Computed values

When AlIn3N3Sb [Pmm2] is calculated with PBEsol, the calculated Eg is 0.00 eV.